crystal & symmetry & method & remark & heat of formation [eV atom⁻¹] & experimental value \\
\hline
Li$_{4}$TaBiV$_{2}$O$_{12}$ & R3 & PBEsol & - & -2.1 & - \\
Co2PdNi2 & I4mm & LDA & - & 0.1 & - \\
La$_{3}$Rh$_{3}$SnSb$_{2}$ & Amm2 & PBEsol & - & -1.0 & - \\
ordered In$_{0.25}$Ga$_{0.25}$Al$_{0.5}$P$_{0.75}$As$_{0.25}$ & Pm & PBE+D3 & doubtful: it includes the strain energy of another functional's geometry & -0.4 & - \\
CsVAs$_{2}$Te$_{7}$ & C2 & AM05 & doubtful: it includes the strain energy of another functional's geometry & -0.1 & - \\
FeCl$_{2}$ & R$\bar{3}$m & SCAN & doubtful: it includes the strain energy of another functional's geometry & -1.1 & formation enthalpy -341.79 kJ/mol (298.15 K) \\
La$_{2}$TaAsO$_{8}$ & Cm & r2SCAN & doubtful: it includes the strain energy of another functional's geometry & -3.0 & - \\
ordered Ta$_{0.25}$Nb$_{0.75}$SSe & P3m1 & PBE+D3(BJ) & - & -1.0 & - \\
In$_{4}$NP$_{2}$As & R3m & PET-OMat-S+D3(BJ) (machine-learned potential) & - & 0.0 & - \\
PtCu$_{5}$ & C2/m & PBEsol & - & -0.1 & - \\
t-HfO$_{2}$ & - & PBE & - & -3.5 & HfO2 (phase not stated): formation enthalpy -271.1 kcal/mol (298 K) \\
Hf$_{2}$TiSiO$_{8}$ & Imm2 & PBEsol & - & -3.2 & - \\